{"formula": "Cu₃YP₂", "sg": "P3̄m1", "xc": "r²SCAN", "net magnetic moment μ [μB/atom]": 0.00}
{"formula": "Re₃Tl₂Se₆", "sg": "C2/c", "xc": "r²SCAN", "E_f [eV/atom]": -0.51}
{"formula": "GaAs grown in a hydrogen ambient (10^−3.5 bar, 1000 °C, anion share 0) with Zn at a doping level of 10^18 cm⁻³ and given a post-growth anneal at 350 °C", "xc": "Our DFT code (r²SCAN)", "log10 of the free hole concentration p in cm⁻³": 18.17, "acceptor ionization energy EA [eV]": 0.0222, "dopant chemical potential relative to saturation [eV]": -0.908}
{"formula": "Cu2O, doped with 10^18 cm⁻³ Li, grown at 688 °C with anion share 1", "xc": "VASP (PBEsol with hybrid band edges)", "acceptor ionization energy EA [eV]": 0.145}
{"formula": "WSe₂ grown in a hydrogen ambient (10^−3.5 bar, 600 °C, anion share 1) with As at a doping level of 10^17.1 cm⁻³ and given a post-growth anneal at 425 °C", "xc": "VASP (PBEsol)", "remark": "an upper limit", "log₁₀ of the concentration of compensating charges in cm⁻³": 12}
{"formula": "Ca2Ir2Ge", "sg": "Immm", "xc": "r²SCAN", "net magnetic moment μ [μB/atom]": 0.00}
{"formula": "MgGeBr₄(0001) surface", "sg": "R3̄m", "xc": "band alignment in G0W0 (on r²SCAN's bands)", "ionisation potential of the most stable crystal face from one-shot GW [eV]": 7.57, "G0W0 electron affinity [eV]": 3.67}
{"formula": "alpha-MoB2", "sg": "P6/mmm", "xc": "r²SCAN", "ρ [g/cm³]": 7.45, "energy above the convex hull of competing phases [meV/atom]": 177, "Fermi-level density of states [per eV per atom]": 0.49, "expt.": "density = 7.8 g/cm³ (hexagonal)"}
{"formula": "In3Te2Se2", "sg": "R-3m", "xc": "r²SCAN+rVV10", "mean atomic volume [Å³ per atom]": 27.9}
{"formula": "NdCrO4", "sg": "I41/amd", "xc": "GGA-PBEsol", "remark": "4f moments left out; the magnetic order is undecided", "net magnetic moment μ [μB/atom]": 0.17}
{"formula": "InSbO4", "sg": "P2/c", "case": "(010) surface", "xc": "HSE06, with the vacuum from r²SCAN+rVV10", "ionisation energy calculated with HSE06 [eV]": 8.50, "HSE06 electron affinity of the most stable surface [eV]": 5.83}
{"formula": "ZnTe grown in a hydrogen ambient (10^−1 bar, 1000 °C, anion share 0.45) with As at a doping level of 10^18.3 cm⁻³ and given a post-growth anneal at 500 °C", "xc": "VASP (PBEsol)", "log10 of the free hole concentration p in cm⁻³": 18.88, "acceptor ionization energy EA [eV]": 0.0447, "log₁₀ solid solubility (cm⁻³)": 20.29, "dopant chemical potential relative to saturation [eV]": -0.853}
{"formula": "KIO3", "sg": "P213", "case": "interstitial H", "xc": "r²SCAN+rVV10, against HSE06's band edges", "depth of the hydrogen interstitial donor level below the conduction band edge [eV]": 2.10, "energy of the defect's acceptor level (E_VBM = 0) [eV]": 4.13, "energy separation between the deepest defect level and the nearest band edge [eV]": 2.10}
{"formula": "PbTeO3", "sg": "P41", "xc": "HSE", "calculated direct band gap [eV]": 4.14}
{"formula": "Sc2TeO6", "sg": "P321", "xc": "r²SCAN", "ρ [g/cm³]": 4.88, "energy above the convex hull of competing phases [meV/atom]": -77, "E_coh per atom [eV/atom]": 5.74}
{"formula": "CuTbS₂", "sg": "P2₁/c", "xc": "r²SCAN", "ρ [g/cm³]": 6.38, "energy above the convex hull of competing phases [meV/atom]": -20}
{"formula": "Si4BC4P", "sg": "P3m1", "xc": "r²SCAN", "mean atomic volume [Å³ per atom]": 10.7}
{"formula": "PdSr(1 1 0) surface", "sg": "Pm3̄m", "xc": "r²SCAN+rVV10", "work function [eV]": 2.82}
{"formula": "Ga-doped SiGe (39% Ge, [Ga] = 10^19.33 cm⁻³) grown at 650 °C", "xc": "VASP (PBEsol with hybrid band edges)", "remark": "in holes, at the solubility limit", "log₁₀(doping limit/cm⁻³)": 19.56}
{"formula": "InAsO₄", "sg": "I4₁/a", "xc": "r²SCAN+rVV10", "effective hole mass mh* along the direction of largest mass [m_0]": 13.26, "vertical energy spacing from the valence band edge to the next band below [eV]": 0.45, "minimum CB to CB+1 separation ΔE_min around the CBM [eV]": 4.03, "smallest energy separation to the next band among states near the valence band maximum [eV]": 0.00}
{"formula": "SnS grown in a hydrogen ambient (10^−2.5 bar, 700 °C, anion share 1) with Na at a doping level of 10^19.9 cm⁻³ and given a post-growth anneal at 275 °C", "xc": "Our DFT code (r²SCAN)", "remark": "hydrogen from H2 or its compound with the anion, whichever gives it the lower chemical potential; in holes, at the solubility limit", "log₁₀(doping limit/cm⁻³)": 20.74}
{"formula": "SrHfB₂O₆", "sg": "R3̄", "xc": "r²SCAN+rVV10", "mean atomic volume [Å³ per atom]": 12.0}
{"formula": "TiN/AlN (9 ML)/GaN at +0% strain with In in channel monolayer 6", "xc": "Our DFT code (LDA)", "remark": "planes in order from the GaN", "2DEG sheet density [10¹²/cm²]": 17.7, "smallest buckling amplitude among the nitride planes [Å]": 0.55, "depth of the confined electron gas [Å]": 11.5, "sub-band separation [eV]": 0.698}
{"formula": "NbCu₂CsTe₄", "sg": "Ama2", "case": "interstitial H atom (Hᵢ)", "xc": "r²SCAN+rVV10, against HSE06's band edges", "EC − ED [eV]": 0.89, "energy of the defect's acceptor level (E_VBM = 0) [eV]": 0.77, "energy separation between the deepest defect level and the nearest band edge [eV]": 0.77}